Simulation summary

Formula & Space group & Case & Functional & Remark & Result \\
\hline
amorphous Ga-Zn oxide (Ga:Zn = 1:2) & - & Zn atom (bonded to 4 O at 1.97 to 2.06 Å), defect-free, quenched sample 3 & r²SCAN with semicore states & such values missed their lab check; a learned potential made the glass & quadrupole coupling C_Q of ⁶⁷Zn 18.8 MHz \\
W-decorated Σ7(321)/[$\bar{1}$11] STGB in fcc-Ir & - & on Ir sites, solute coverage 3.62 atoms/nm² & PBEsol+SOC + Landauer transport & the same calculation in r2SCAN missed its lab check on pure metals' clean boundaries; the solute hardly binds there; the solute's site lies off the boundary plane; may not be converged & specific resistance added to the clean boundary's 0.216 fΩ m²; specific resistance 0.959 fΩ m²; mean electron reflection probability 64.7 %; Landauer conductance per area 0.6745 ×10¹⁵ S/m² \\
zinc-blende AlAs & - & complex formed by substitutional C on the As site and a missing As atom, charge 0, Cs symmetry, local vibrational mode: the highest of 11 found about its light atoms, mainly a stretch of Al-C & HSE06 at r²SCAN's lattice & the defect has a further local mode, which wasn't calculated & harmonic wavenumber (64-site cell, one k-point) 700 cm-1 \\
zinc-blende ZnSe & F$\bar{4}$3m, No. 216 & substitutional N on the Se site, charge -1, atom: Zn with 1 N at 1.96 Å and 3 Se at 2.55 Å, 2.0 Å from the defect & r²SCAN ΔSCF & such values missed their lab check, which had only other elements & core-level Zn 2p binding-energy shift (relative to the perfect crystal) -0.68 eV; initial-state part of the Zn 2p shift (relative to the perfect crystal) -0.76 eV; final-state (screening) part of the Zn 2p shift (relative to the perfect crystal) 0.08 eV \\
indium gallium oxide (amorphous, 1 In per 1 Ga) & - & O atom (neighbours Ga at 1.84 Å (which has 4 O), In at 2.07 Å (5 O), In at 2.24 Å (6 O)), no defects, quench #6 & r2SCAN & not checked against measurements; a learned potential made the glass & initial-state O 1s binding-energy shift (relative to its element's mean in the defect-free film) 0.05 eV \\
reconstructed variant of F-bearing amorphous SiO$_{2}$ & - & one impact of a neutral 5 eV F atom, normal incidence, impact parameters 0.56 Å to F (1.4 Å deep) and 0.92 Å to Si (2.3 Å deep), slab at 0 K, depth measured from the topmost host atom, positive inward & r²SCAN molecular dynamics & one trajectory, not a mean; a learned potential made the glass & kinetic energy of the slab (at 88.6 fs) 2.32 eV; kinetic energy of the slab (at 112.6 fs) 1.89 eV; kinetic energy of the slab (at 154.5 fs) 2.52 eV; kinetic energy of the slab (at 196.5 fs) 2.21 eV \\
second intermediate of Si–Ge bond hydrolysis assisted by NH$_{3}$ in SiH(GeH$_{3}$)(OH)–GeH$_{3}$ (SiGe cluster model) in aqueous solution & - & 3 further explicit waters, etchant at 1 mol/L, associative path; at this point: with the bond broken and a new group on the center & ωB97M-V/SMD//B3LYP-D4 & - & intrinsic atomic orbital charge on the central Si 1.23 e; intrinsic atomic orbital charge on the leaving Ge -0.37 e \\
bare TiN(111) with Ti as the outermost layer & - & etch step CF4(g) → CF3 (on 3 Ti) + F (on 3 Ti) (CF4 breaking its C-F bond), 0.93 nm² surface cell & RPBE//r²SCAN+rVV10 & not checked against measurements; its electronic state is in doubt; r2SCAN+rVV10's magnetism here may be an artefact & activation barrier (from the adsorbed state) 0.92 eV; reverse barrier 3.68 eV; overall barrier (largest rise from any state to a later one) 1.00 eV \\